1. ScF3(100) at its sixfold site, reaction Sc(HCOO)* + 2 F* → Sc vacancy + ScF2(HCOO)(g) at a top Sc atom (originally bonded to 6 F), 1.62 nm² cell: ωB97M-V//r2SCAN+rVV10 (remark: not checked against measurements; includes a rearrangement of the surface; the vacancy's form may be peculiar to r2SCAN+rVV10) desorption energy of the etch product 5.04 eV
2. GaF3 (amorphous), reaction Ga(C2H5)3* → Ga vacancy + Ga(C2H5)3(g) at a top Ga atom (originally bonded to 5 F), periodic surface cell, 1.39 nm² in area: r2SCAN+rVV10 (remark: not checked against measurements; a state may be metastable; one site of one small amorphous model) desorption energy of the etch product 2.19 eV